Relaxed structures from a DFT study of Si on Mo's site at the stacking fault on (110) in MoSi2 (I4/mmm)

They can include metastable forms and reference structures, such as a clean host or a free molecule. Learned potentials proposed many of the starting structures, and made any amorphous part.

A guest at one site (Mo43Si89), relaxed in r2SCAN:
132
Lattice="9.035 0 0 4.4965 7.8366 0 -2.2587 0 24.8242" pbc="T T T"
Mo 3.391 1.946 1.147
Si 5.64 0.615 1.236
Si 1.106 0.654 1.191
Mo 7.877 1.944 1.173
Si 5.648 3.285 1.191
Si 10.15 3.266 1.174
Si 3.379 4.577 1.174
Si 7.891 4.555 1.184
Mo 5.657 5.891 1.174
Mo 10.157 5.863 1.186
Si 7.922 7.169 1.236
Si 12.42 7.178 1.185
Si 2.273 1.309 3.447
Si 4.499 2.599 3.447
Si 9.013 2.598 3.443
Mo 2.252 3.912 3.412
Mo 6.765 3.915 3.442
Si 4.523 5.231 3.443
Mo 4.5 7.835 3.442
Si 6.788 1.311 3.454
Si 9.033 5.227 3.454
Si 6.747 6.52 3.454
Si 11.268 6.521 3.454
Mo 9.016 7.833 3.455
Si 1.114 0.641 5.708
Si 5.632 0.641 5.717
Mo 3.384 1.958 5.704
Mo 7.903 1.956 5.705
Si 5.656 3.271 5.707
Si 10.174 3.271 5.705
Si 3.362 4.558 5.705
Si 7.88 4.558 5.71
Mo 5.633 5.874 5.705
Mo 10.153 5.871 5.704
Si 7.904 7.189 5.717
Si 12.423 7.189 5.71
Si 2.273 1.309 7.969
Si 6.791 1.309 7.97
Si 4.497 2.604 7.968
Si 9.015 2.603 7.968
Mo 2.251 3.915 7.973
Mo 6.768 3.915 7.975
Si 4.521 5.226 7.968
Si 9.039 5.226 7.97
Si 6.745 6.521 7.969
Si 11.263 6.521 7.969
Mo 4.499 7.833 7.975
Mo 9.016 7.833 7.975
Si 1.145 0.644 10.216
Si 5.663 0.644 10.217
Mo 3.385 1.955 10.217
Mo 7.903 1.955 10.217
Si 1.108 3.267 10.216
Si 5.625 3.267 10.217
Si 3.394 4.562 10.216
Si 7.911 4.562 10.216
Mo 5.633 5.873 10.217
Mo 10.151 5.874 10.218
Si 3.356 7.185 10.216
Si 7.873 7.185 10.217
Si 3.404 0.644 12.43
Si 7.921 0.644 12.43
Mo 1.126 1.955 12.43
Mo 5.644 1.955 12.43
Si 3.366 3.267 12.431
Si 7.884 3.267 12.431
Si 5.652 4.562 12.43
Si 10.17 4.562 12.431
Mo 3.374 5.873 12.43
Mo 7.892 5.873 12.429
Si 5.614 7.185 12.43
Si 10.132 7.185 12.431
Si 0.014 1.308 14.678
Si 4.532 1.308 14.677
Si 2.238 2.603 14.678
Si 6.756 2.603 14.679
Mo 4.508 3.914 14.672
Mo 9.027 3.914 14.674
Si 2.262 5.225 14.679
Si 6.78 5.225 14.678
Si 4.486 6.52 14.677
Si 9.004 6.52 14.677
Mo 6.757 7.832 14.672
Mo 11.275 7.832 14.672
Si -1.145 0.64 16.939
Si 3.374 0.64 16.93
Mo 1.125 1.957 16.943
Mo 5.644 1.955 16.942
Si 3.396 3.27 16.939
Si 7.915 3.27 16.942
Si 1.104 4.558 16.942
Si 5.621 4.557 16.937
Mo 3.374 5.873 16.942
Mo 7.894 5.87 16.943
Si 5.645 7.188 16.93
Si 10.164 7.188 16.937
Si 0.014 1.309 19.2
Si 4.529 1.311 19.193
Si 2.241 2.599 19.2
Si 6.754 2.598 19.204
Mo 4.507 3.914 19.205
Mo 9.028 3.912 19.235
Si 2.264 5.23 19.204
Si 6.774 5.226 19.192
Si 4.488 6.519 19.193
Si 9.01 6.521 19.193
Mo 6.757 7.833 19.192
Mo 11.276 7.835 19.205
Si 3.381 0.615 21.411
Si 5.663 7.169 21.411
Si -1.153 0.654 21.455
Mo 1.131 1.946 21.5
Mo 5.617 1.943 21.473
Si 3.389 3.284 21.456
Si 7.891 3.265 21.473
Si 1.12 4.577 21.473
Si 5.632 4.554 21.462
Mo 3.398 5.89 21.473
Mo 7.898 5.863 21.46
Si 10.161 7.178 21.463
Mo 6.752 0.02 23.736
Si 2.036 0.383 23.736
Si 4.505 1.328 23.736
Si -0.143 1.418 23.735
Si 6.71 2.656 23.735
Si 2.224 2.788 23.736
Mo 4.502 3.95 23.736
Mo 9.018 3.929 23.736
Si 2.236 5.297 23.736
Si 6.788 5.263 23.735
Si 4.485 6.549 23.735
Si 8.972 6.528 23.736
